Relaxed structures from a DFT study of a Si dangling bond (backed by three O) near the interface of SiO2 on Si(001)

They can include metastable forms and reference structures, such as a clean host or a free molecule. Learned potentials proposed many of the starting structures, and made any amorphous part.

A reaction's end (ClH7O87Si166), relaxed in r2SCAN:
261
Lattice="12.1738 0 0 0 12.1738 0 -0.3008 0.1299 29.8115" pbc="T T T"
O 0.982 8.332 0.008
O 5.983 6.083 0.104
Si 9.369 11.258 0.122
O 3.813 1.394 0.218
Si 2.479 8.946 0.418
O 10.421 10.089 0.482
Si 2.261 0.938 0.554
Si 4.497 5.566 0.648
Si 11.741 7.683 0.635
Si 7.123 10.574 0.63
Si 5.296 1.921 0.696
Si 11.916 3.912 0.737
Si 7.475 6.63 0.665
Si 9.568 3.29 0.89
O 9.894 0.305 1.031
Si 2.328 10.987 1.679
Si 3.528 7.343 1.843
Si 6.117 0.083 1.927
Si 7.211 8.596 1.932
Si 10.914 9.434 1.926
Si 1.119 2.443 1.966
Si 8.422 4.974 2.03
Si 12.109 5.873 1.985
Si 4.832 3.74 2.067
Si 9.665 1.405 2.224
Si 4.176 11.564 3.148
Si 5.336 8.014 3.248
Si 0.52 10.421 3.164
Si 2.929 3.148 3.32
Si 1.769 6.642 3.267
Si 9.045 9.097 3.333
Si 7.807 0.695 3.436
Si 6.651 4.291 3.408
Si 10.253 5.56 3.387
Si 11.582 1.792 3.458
Si 1.125 8.552 4.545
Si 3.548 1.223 4.563
Si 5.997 6.181 4.646
Si 4.753 9.808 4.632
Si 10.877 3.687 4.699
Si 2.368 4.92 4.729
Si 8.443 10.965 4.67
Si 12.125 12.112 4.722
Si 7.206 2.488 4.789
Si 9.652 7.346 4.762
Si 1.778 0.611 6.016
Si 5.333 1.837 6.02
Si 4.204 5.531 6.044
Si 11.522 7.973 6.021
Si 2.929 9.157 5.974
Si 6.595 10.371 6.012
Si 10.262 11.557 6.047
Si 9.065 3.076 6.081
Si 0.522 4.308 6.051
Si 7.803 6.737 6.063
Si 9.668 1.229 7.397
Si 1.14 2.454 7.369
Si 4.774 3.674 7.384
Si 8.428 4.904 7.417
Si -0.076 6.136 7.394
Si 3.563 7.354 7.381
Si 7.201 8.561 7.411
Si 10.875 9.756 7.42
Si 2.35 10.966 7.379
Si 5.983 12.196 7.378
Si 7.821 0.635 8.73
Si 11.492 1.855 8.744
Si 2.953 3.074 8.742
Si 4.163 11.575 8.742
Si 6.597 4.27 8.758
Si 10.269 5.519 8.753
Si 1.748 6.726 8.752
Si 5.383 7.939 8.768
Si 9.038 9.144 8.774
Si 0.524 10.393 8.76
Si -0.083 0.051 10.12
Si 3.551 1.239 10.095
Si 7.229 2.452 10.109
Si 10.893 3.686 10.109
Si 2.364 4.893 10.112
Si 5.978 6.09 10.13
Si 9.631 7.302 10.137
Si 1.114 8.548 10.097
Si 4.77 9.768 10.11
Si 8.431 10.997 10.102
Si 5.387 1.841 11.439
Si 2.939 9.141 11.445
Si 6.595 10.397 11.448
Si 1.734 0.652 11.491
Si 9.056 3.088 11.464
Si 0.563 4.266 11.477
Si 4.159 5.493 11.517
Si 7.806 6.67 11.504
Si 11.47 7.922 11.463
Si 10.253 11.626 11.463
Si 9.673 1.292 12.839
Si 4.796 3.631 12.839
Si -0.042 6.091 12.81
Si 3.519 7.348 12.849
Si 7.166 8.547 12.766
Si 10.825 9.766 12.774
Si 2.317 10.954 12.787
Si 5.989 12.22 12.821
Si 1.174 2.47 12.904
Si 8.432 4.845 12.909
Si 8.96 9.2 14.094
Si 0.488 10.305 14.119
Si 4.139 11.558 14.13
Si 7.813 0.734 14.17
Si 11.487 1.894 14.241
Si 10.342 5.483 14.172
Si 1.725 6.701 14.248
Si 5.365 7.972 14.157
Si 3.047 3.002 14.284
Si 6.563 4.21 14.271
Si 9.68 7.386 15.37
Si 8.351 11.049 15.447
Si 5.969 6.152 15.475
Si 4.768 9.782 15.533
Si -0.109 12.137 15.452
Si 3.594 1.1 15.641
Si 2.512 4.893 15.577
Si 1.026 8.519 15.599
Si 10.913 3.712 15.665
Si 7.119 2.376 15.751
Si 7.936 6.573 16.631
Si 10.264 11.396 16.74
Si 1.785 0.108 16.82
Si 2.837 9.345 16.81
Si 6.425 10.906 16.797
Si 8.854 3.528 16.889
Si 0.701 4.352 16.913
Si 11.176 8.399 16.863
Si 4.308 5.557 17.001
Si 5.521 1.026 17.052
O 8.281 5.05 17.131
O 10.697 9.905 17.283
O 2.341 10.822 17.337
O 0.475 5.818 17.6
H 4.797 4.317 17.678
H 10.019 0.093 17.922
O 7.857 7.623 17.878
O 3.166 8.433 18.133
O 1.309 0.778 18.231
O 1.075 3.363 18.16
O 6.864 10.136 18.195
O 11.038 7.664 18.318
O 9.104 3.015 18.431
Si 4.17 7.267 18.652
Si 11.661 6.266 18.801
Si 7.044 8.645 18.818
O 10.458 5.212 18.856
O 5.573 8.016 19.004
Si 1.604 2.132 19.052
H 1.217 10.038 19.087
O 0.759 9.194 19.17
Si 4.574 1.317 19.281
O 3.213 2.24 19.291
H -0.161 9.434 19.325
Si 9.618 4.052 19.576
O 4.13 12.006 19.854
O 3.718 6.633 20.087
O 0.291 6.317 20.178
O 7.885 8.788 20.192
O 5.62 1.975 20.333
O 0.776 2.07 20.439
O 8.411 4.731 20.381
O 10.616 3.3 20.557
O 6.064 5.737 20.801
O 8.085 1.473 21.111
H 1.766 8.596 21.063
O 8.735 11.127 21.115
Cl 1.467 11.236 21.146
O 10.671 0.79 21.183
Si 11.537 2.175 21.21
Si 3.481 11.458 21.241
Si 4.672 6.346 21.372
Si 7.293 4.975 21.501
Si 8.111 9.687 21.518
Si 6.645 2.025 21.588
Si 9.168 0.401 21.669
Si 0.491 6.929 21.654
O 4.133 10.059 21.672
O 1.744 7.935 21.769
O 11.269 7.662 22.034
O 6.799 3.549 22.088
O 5.035 7.687 22.195
O 6.67 9.838 22.226
O 4.007 5.223 22.323
O 3.637 0.37 22.392
O 9.144 9.036 22.56
Si 5.207 9.242 22.563
O 11.798 2.669 22.727
O 0.76 5.689 22.653
O 7.807 5.882 22.743
O 6.081 1.159 22.849
O 9.978 4.59 23.211
Si 10.373 8.248 23.229
O 9.084 0.467 23.285
O 4.019 2.703 23.29
Si 4.555 1.195 23.407
Si 3.909 4.266 23.619
Si 11.011 3.526 23.855
Si 8.959 5.669 23.861
O 9.751 7.049 24.133
Si 1.086 5.317 24.184
O 11.289 9.174 24.202
O 5.003 9.461 24.165
O 2.465 4.504 24.291
O 11.386 0.283 24.438
Si 9.909 0.925 24.589
O 10.1 2.522 24.733
O -0.083 4.336 24.748
O 5.071 4.591 24.703
O 4.4 0.51 24.871
O 1.173 6.678 25.036
O 1.802 12.062 24.989
O 4.804 7.113 25.152
O 8.361 5.127 25.254
Si 5.456 8.561 25.441
O 7.085 8.537 25.582
Si 0.299 12.196 25.592
Si 11.211 9.415 25.813
Si 3.158 0.157 25.856
O 9.156 0.427 25.906
Si 4.955 5.687 25.885
O 9.621 9.468 26.098
O -0.182 10.78 26.259
Si 1.147 7.41 26.474
O 2.295 8.554 26.499
O 0.354 1.35 26.563
O 11.894 8.174 26.617
Si 8.101 9.293 26.606
Si 7.746 5.108 26.742
O 2.947 1.45 26.813
O 3.681 5.301 26.781
O 6.291 5.813 26.774
O 7.483 10.778 26.807
O 3.308 11.052 26.826
O 4.851 9.047 26.867
O 7.434 3.593 27.192
Si 8.318 12.113 27.176
Si 3.348 9.503 27.278
Si 1.565 1.975 27.485
O 1.743 3.598 27.622
O 1.394 6.256 27.605
O 7.303 1.067 27.709
O 8.755 5.893 27.744
Si 2.479 5.049 27.823
O 8.189 8.486 28.003
Si 7.29 2.53 28.391
O 9.337 11.748 28.375
Si 8.753 7.168 28.779
O 1.249 1.262 28.908
O 3.054 9.349 28.864
H -0.154 4.28 29.14
O 5.898 2.593 29.234
H 6.042 10.49 29.194
O 8.567 2.805 29.337
O 3.162 5.179 29.287
O 10.281 7.434 29.317

A reaction's end (ClH7O87Si166), relaxed in r2SCAN:
261
Lattice="12.1738 0 0 0 12.1738 0 -0.3008 0.1299 29.8115" pbc="T T T"
O 0.979 8.323 0.006
O 5.977 6.065 0.101
Si 9.371 11.242 0.12
O 3.82 1.385 0.212
Si 2.47 8.953 0.413
Si 2.271 0.914 0.537
O 10.427 10.078 0.482
Si 4.488 5.548 0.639
Si 11.743 7.671 0.64
Si 7.124 10.562 0.63
Si 5.297 1.921 0.698
Si 11.914 3.905 0.73
Si 7.466 6.613 0.668
Si 9.568 3.276 0.898
O 9.893 0.293 1.025
Si 2.329 10.98 1.69
Si 3.526 7.337 1.825
Si 6.121 0.076 1.922
Si 1.122 2.428 1.942
Si 7.21 8.583 1.931
Si 10.917 9.425 1.929
Si 8.419 4.961 2.033
Si 12.112 5.861 1.987
Si 4.827 3.733 2.071
Si 9.67 1.389 2.225
Si 4.181 11.558 3.148
Si 5.332 8.005 3.241
Si 0.519 10.415 3.169
Si 2.922 3.136 3.312
Si 1.773 6.637 3.261
Si 9.045 9.088 3.331
Si 7.809 0.685 3.435
Si 11.591 1.78 3.45
Si 6.648 4.281 3.41
Si 10.252 5.551 3.385
Si 1.127 8.545 4.544
Si 3.548 1.217 4.562
Si 5.995 6.175 4.642
Si 4.755 9.799 4.629
Si 10.879 3.676 4.692
Si 2.368 4.912 4.722
Si 8.443 10.956 4.669
Si -0.046 12.107 4.725
Si 7.206 2.478 4.788
Si 9.654 7.338 4.76
Si 1.782 0.606 6.018
Si 5.332 1.831 6.02
Si 0.522 4.304 6.046
Si 4.203 5.525 6.039
Si 11.523 7.968 6.02
Si 2.931 9.153 5.973
Si 6.595 10.364 6.011
Si 10.261 11.553 6.046
Si 9.066 3.069 6.077
Si 7.801 6.732 6.06
Si 9.666 1.224 7.396
Si 1.141 2.451 7.366
Si 4.775 3.672 7.381
Si 8.428 4.899 7.412
Si -0.074 6.132 7.391
Si 3.565 7.35 7.378
Si 7.203 8.555 7.41
Si 10.877 9.752 7.418
Si 2.355 10.962 7.381
Si 5.982 12.19 7.377
Si 7.818 0.633 8.73
Si 11.491 1.853 8.74
Si 2.953 3.076 8.738
Si 10.268 5.52 8.748
Si 1.75 6.723 8.748
Si 4.168 11.57 8.747
Si 6.598 4.267 8.755
Si 5.384 7.936 8.767
Si 9.039 9.142 8.772
Si 0.527 10.39 8.758
Si -0.082 0.049 10.116
Si 3.554 1.244 10.09
Si 7.225 2.451 10.11
Si 10.891 3.687 10.101
Si 2.367 4.894 10.111
Si 5.981 6.087 10.128
Si 9.632 7.303 10.135
Si 1.118 8.545 10.094
Si 4.777 9.763 10.117
Si 8.427 10.994 10.101
Si 5.383 1.844 11.444
Si 2.941 9.133 11.445
Si 1.737 0.659 11.48
Si 9.055 3.093 11.458
Si 0.559 4.271 11.468
Si 4.166 5.488 11.519
Si 7.806 6.676 11.504
Si 11.473 7.925 11.46
Si 6.6 10.396 11.462
Si 10.251 11.623 11.456
Si 9.672 1.294 12.822
Si -0.044 6.094 12.806
Si 7.175 8.546 12.784
Si 10.822 9.766 12.772
Si 2.322 10.959 12.767
Si 5.983 12.225 12.829
Si 1.175 2.479 12.892
Si 4.799 3.632 12.854
Si 8.431 4.854 12.904
Si 3.529 7.339 12.853
Si 8.973 9.197 14.115
Si 0.492 10.327 14.093
Si 4.128 11.548 14.134
Si 7.816 0.756 14.159
Si 11.486 1.9 14.218
Si 10.336 5.495 14.17
Si 1.734 6.676 14.241
Si 5.366 7.976 14.172
Si 3.038 3.003 14.288
Si 6.573 4.23 14.28
Si 9.687 7.377 15.409
Si 8.344 11.07 15.428
Si -0.11 12.155 15.435
Si 5.969 6.163 15.5
Si 1.05 8.528 15.535
Si 3.576 1.094 15.635
Si 10.909 3.714 15.638
Si 2.5 4.879 15.608
Si 4.76 9.781 15.556
Si 7.148 2.404 15.753
Si 7.928 6.602 16.676
Si 10.258 11.416 16.709
Si 1.768 0.084 16.826
Si 11.238 8.414 16.827
Si 2.816 9.327 16.818
Si 6.423 10.936 16.782
Si 8.884 3.569 16.907
Si 0.674 4.303 16.927
Si 5.531 1.065 16.993
Si 4.299 5.568 17.023
O 10.69 9.904 17.146
O 8.295 5.082 17.167
O 2.292 10.789 17.346
O 0.424 5.749 17.628
H 4.795 4.337 17.711
H 10.028 0.079 17.918
O 7.831 7.643 17.932
O 1.004 3.288 18.169
O 3.044 8.395 18.155
O 6.869 10.177 18.18
O 1.296 0.703 18.266
O 11.333 7.819 18.345
O 9.239 3.119 18.445
Si 4.126 7.287 18.671
Si 7.003 8.697 18.833
Si 11.74 6.351 18.856
O 10.409 5.468 19.047
O 5.509 8.096 18.97
Si 1.576 2.075 19.064
Si 4.612 1.385 19.19
O 3.185 2.207 19.254
Si 9.665 4.16 19.624
H 1.807 10.907 19.73
O 4.354 12.047 19.773
O 3.717 6.651 20.114
Cl 11.445 10.184 20.073
O 5.626 2.175 20.178
O 0.483 6.417 20.162
O 7.798 8.866 20.227
O 0.764 1.963 20.464
O 10.73 3.399 20.536
O 8.39 4.658 20.452
O 2.188 10.711 20.592
O 6.072 5.771 20.817
H 11.476 11.278 20.752
Si 3.58 11.386 21.05
O 8.011 1.544 21.084
O 10.582 0.859 21.201
Si 11.529 2.201 21.22
O 8.616 11.203 21.219
Si 4.677 6.372 21.398
H 1.77 8.894 21.376
Si 6.543 2.073 21.507
Si 7.257 4.96 21.542
Si 8.147 9.694 21.575
Si 9.065 0.49 21.704
Si 0.619 6.965 21.675
O 4.416 10.214 21.748
O 1.78 8.06 21.871
O 6.699 3.554 22.134
O 11.337 7.515 22.099
O 3.346 0.377 22.153
O 5.017 7.716 22.215
O 4.023 5.238 22.345
O 9.318 9.052 22.453
O 6.829 9.685 22.491
O 5.861 1.082 22.605
O 0.957 5.681 22.601
O 11.788 2.66 22.745
Si 5.293 9.238 22.665
O 7.78 5.857 22.785
Si 4.334 1.135 23.183
O 3.906 2.684 23.173
O 9.98 4.591 23.214
Si 10.435 8.208 23.223
O 8.997 0.638 23.313
Si 3.911 4.229 23.599
Si 11.025 3.546 23.87
Si 8.958 5.665 23.876
O 9.715 7.065 24.13
Si 1.148 5.329 24.158
O 11.335 9.126 24.218
O 2.505 4.496 24.341
O 4.974 9.408 24.251
O 11.283 0.24 24.463
O 4.242 0.429 24.644
Si 9.858 0.984 24.629
O -0.053 4.381 24.707
O 5.087 4.494 24.691
O 10.152 2.562 24.806
O 1.695 11.982 24.944
O 1.186 6.697 25.001
O 4.809 7.029 25.175
O 8.4 5.103 25.275
Si 5.442 8.481 25.498
O 7.07 8.466 25.63
Si 0.222 12.148 25.596
Si 3.091 12.26 25.735
Si 11.201 9.36 25.825
O 9.076 0.487 25.928
Si 4.969 5.589 25.881
O 9.606 9.413 26.074
O -0.234 10.74 26.29
Si 1.143 7.37 26.467
O 2.279 8.519 26.519
O 0.322 1.305 26.557
O 11.883 8.12 26.634
Si 8.096 9.253 26.615
O 2.918 1.379 26.707
O 3.33 10.994 26.705
Si 7.77 5.057 26.754
O 3.709 5.199 26.792
O 6.301 5.724 26.776
O 7.482 10.745 26.799
O 4.835 8.957 26.927
O 7.483 3.53 27.185
Si 8.284 12.092 27.194
Si 3.338 9.48 27.268
Si 1.57 1.907 27.448
O 1.757 3.526 27.621
O 1.401 6.184 27.561
O 7.259 1.013 27.777
Si 2.486 4.982 27.812
O 8.752 5.861 27.768
O 8.205 8.472 28.025
Si 7.288 2.501 28.408
O 9.331 11.722 28.368
Si 8.753 7.144 28.793
O 1.287 1.18 28.872
O 3.02 9.41 28.856
H -0.162 4.279 29.132
O 5.893 2.615 29.241
H 6.044 10.477 29.193
O 3.147 5.15 29.286
O 10.281 7.41 29.331
O 8.563 2.774 29.357

A reaction's end (ClH7O87Si166), relaxed in r2SCAN:
261
Lattice="12.1738 0 0 0 12.1738 0 -0.3008 0.1299 29.8115" pbc="T T T"
O 0.99 8.33 0.019
O 5.986 6.069 0.113
Si 9.375 11.254 0.107
O 3.826 1.391 0.213
Si 2.48 8.961 0.425
Si 2.274 0.928 0.541
O 10.429 10.088 0.476
Si 7.129 10.566 0.624
Si 5.307 1.924 0.692
Si 11.92 3.912 0.738
Si 4.497 5.556 0.655
Si 7.474 6.614 0.682
Si 11.754 7.68 0.653
Si 9.574 3.283 0.899
O 9.892 0.3 1.022
Si 2.331 10.989 1.694
Si 3.533 7.343 1.838
Si 6.125 0.078 1.92
Si 7.213 8.589 1.933
Si 10.917 9.438 1.925
Si 1.126 2.433 1.952
Si 8.424 4.96 2.042
Si 12.118 5.866 1.996
Si 4.835 3.732 2.074
Si 9.672 1.392 2.224
Si 4.185 11.56 3.15
Si 5.339 8.008 3.249
Si 0.521 10.419 3.17
Si 2.929 3.136 3.318
Si 1.779 6.637 3.27
Si 9.049 9.09 3.331
Si 7.811 0.684 3.435
Si 6.653 4.278 3.417
Si 10.257 5.55 3.392
Si 11.591 1.779 3.453
Si 1.126 8.545 4.546
Si 3.55 1.214 4.565
Si 5.998 6.172 4.647
Si 4.755 9.8 4.634
Si 10.88 3.672 4.697
Si 2.372 4.909 4.729
Si 8.443 10.954 4.67
Si -0.047 12.105 4.728
Si 7.208 2.473 4.792
Si 9.654 7.338 4.761
Si 1.783 0.6 6.02
Si 5.333 1.826 6.023
Si 0.524 4.295 6.05
Si 4.206 5.519 6.044
Si 11.523 7.962 6.021
Si 2.93 9.148 5.975
Si 6.596 10.36 6.015
Si 10.26 11.547 6.048
Si 9.067 3.062 6.081
Si 7.804 6.727 6.062
Si 9.665 1.215 7.398
Si 1.14 2.441 7.37
Si 4.775 3.664 7.385
Si 8.428 4.891 7.414
Si 12.097 6.122 7.392
Si 3.561 7.343 7.38
Si 7.2 8.547 7.412
Si 10.873 9.744 7.418
Si 2.353 10.954 7.384
Si 5.981 12.184 7.38
Si 7.816 0.624 8.732
Si 11.489 1.839 8.742
Si 2.952 3.063 8.74
Si 4.167 11.559 8.748
Si 6.599 4.256 8.759
Si 10.267 5.505 8.751
Si 1.746 6.71 8.75
Si 5.38 7.924 8.768
Si 9.037 9.129 8.773
Si 0.522 10.38 8.758
Si 3.552 1.23 10.092
Si 7.227 2.44 10.115
Si 10.886 3.669 10.105
Si 2.359 4.878 10.113
Si 5.973 6.074 10.13
Si 9.628 7.287 10.136
Si 1.11 8.533 10.092
Si 4.774 9.75 10.116
Si 8.422 10.981 10.098
Si -0.089 12.208 10.119
Si 5.384 1.825 11.444
Si 2.934 9.121 11.439
Si 1.733 0.642 11.48
Si 9.056 3.077 11.471
Si 0.553 4.247 11.472
Si 4.157 5.466 11.519
Si 7.801 6.656 11.501
Si 11.467 7.909 11.462
Si 6.6 10.374 11.461
Si 10.239 11.609 11.456
Si 9.666 1.271 12.836
Si -0.057 6.07 12.802
Si 3.517 7.325 12.839
Si 7.177 8.523 12.785
Si 10.806 9.751 12.769
Si 2.317 10.944 12.767
Si 5.986 12.202 12.823
Si 1.167 2.453 12.899
Si 4.789 3.606 12.855
Si 8.419 4.839 12.91
Si 8.97 9.172 14.131
Si 0.473 10.322 14.082
Si 4.131 11.531 14.124
Si 7.807 0.721 14.17
Si 11.482 1.873 14.234
Si 10.321 5.491 14.173
Si 1.725 6.656 14.225
Si 5.359 7.948 14.152
Si 3.034 2.962 14.294
Si 6.56 4.194 14.283
Si 9.693 7.368 15.446
Si 8.347 11.04 15.449
Si 5.959 6.141 15.485
Si 1.008 8.51 15.501
Si 4.776 9.76 15.527
Si -0.108 12.127 15.465
Si 10.871 3.7 15.624
Si 2.498 4.856 15.585
Si 3.576 1.046 15.653
Si 7.102 2.349 15.761
Si 7.914 6.565 16.671
Si 2.818 9.259 16.719
Si 10.258 11.398 16.744
Si 6.418 10.907 16.795
Si 8.834 3.515 16.887
Si 0.65 4.291 16.865
Si 11.24 8.424 16.881
Si 1.782 12.199 16.858
Si 4.319 5.473 17.012
Si 5.495 1.012 17.064
O 8.216 5.02 17.122
O 10.72 9.914 17.268
O 2.297 10.697 17.363
H 4.839 4.227 17.648
O 0.448 5.725 17.617
H 10.011 0.098 17.923
O 7.836 7.586 17.946
O 0.963 3.216 18.043
O 3.041 8.224 17.985
O 6.878 10.134 18.182
O 1.355 0.665 18.295
O 9.147 3.057 18.433
O 11.372 7.793 18.385
Si 4.155 7.214 18.618
O 10.318 5.398 18.814
Si 11.667 6.267 18.798
Si 7.009 8.653 18.831
O 5.503 8.065 18.922
Si 1.574 2.091 19.021
H 2.504 10.303 19.14
O 3.175 2.318 19.204
Si 4.498 1.34 19.273
Si 9.618 4.141 19.553
O 3.995 12.065 19.821
O 2.851 9.975 19.993
O 3.719 6.71 20.137
O 0.224 6.161 20.213
O 7.792 8.82 20.233
O 5.572 2.049 20.256
O 0.759 2.092 20.408
O 8.392 4.731 20.396
H 2.179 9.386 20.405
O 10.705 3.454 20.491
O 6.099 5.857 20.813
H 2.442 7.518 20.927
O 10.583 0.909 21.099
O 8.015 1.527 21.077
O 8.695 11.179 21.108
Si 11.516 2.242 21.16
Si 3.256 11.407 21.181
Si 4.725 6.448 21.423
O 1.71 7.964 21.399
Si 6.562 2.06 21.536
Si 7.277 4.998 21.51
Si 8.097 9.736 21.539
Si 9.113 0.473 21.632
Si 0.477 6.922 21.608
Cl 1.182 11.367 21.585
O 4.138 10.324 22.024
O 6.71 3.588 22.055
O 11.348 7.742 22.052
O 3.463 0.556 22.152
O 4.984 7.833 22.196
O 6.701 9.882 22.326
O 4.061 5.326 22.37
O 9.187 9.077 22.52
O 5.969 1.158 22.746
O 11.77 2.689 22.694
O 0.825 5.749 22.655
Si 5.213 9.368 22.69
O 7.795 5.879 22.768
Si 4.412 1.205 23.242
O 3.988 2.762 23.239
O 9.982 4.61 23.212
Si 10.396 8.295 23.226
O 9.062 0.551 23.251
Si 3.934 4.302 23.623
Si 11.017 3.54 23.844
Si 8.969 5.69 23.866
O 9.763 7.075 24.093
Si 1.108 5.35 24.188
O 11.29 9.194 24.238
O 2.499 4.569 24.308
O 5.069 9.461 24.304
O 11.331 0.264 24.454
Si 9.877 0.953 24.578
O 4.284 0.48 24.698
O 10.119 2.544 24.744
O -0.059 4.35 24.716
O 5.099 4.572 24.721
O 1.158 6.707 25.046
O 1.736 12.007 24.981
O 4.82 7.085 25.195
O 8.391 5.161 25.271
Si 5.488 8.514 25.539
Si 0.254 12.185 25.6
O 7.114 8.461 25.681
Si 3.128 0.12 25.77
O 9.092 0.452 25.879
Si 4.973 5.652 25.915
Si 11.209 9.411 25.852
O 9.622 9.439 26.139
O -0.22 10.787 26.309
Si 1.153 7.406 26.499
O 2.311 8.537 26.528
O 0.339 1.349 26.556
O -0.269 8.175 26.654
Si 8.113 9.277 26.668
O 3.365 11.019 26.736
O 2.939 1.407 26.751
Si 7.773 5.107 26.757
O 3.701 5.259 26.807
O 6.304 5.778 26.81
O 7.48 10.763 26.82
O 4.869 8.981 26.967
O 7.487 3.581 27.191
Si 8.302 12.114 27.17
Si 3.365 9.502 27.287
Si 1.579 1.941 27.46
O 1.762 3.563 27.625
O 1.402 6.226 27.603
O 7.288 1.057 27.731
Si 2.486 5.018 27.833
O 8.768 5.907 27.76
O 8.21 8.513 28.088
Si 7.301 2.528 28.395
O 9.339 11.752 28.36
Si 8.764 7.164 28.816
O 1.28 1.219 28.884
O 3.032 9.419 28.872
H -0.154 4.282 29.14
O 5.906 2.613 29.235
H 6.039 10.48 29.195
O 3.155 5.16 29.304
O 10.297 7.415 29.343
O 8.573 2.792 29.351
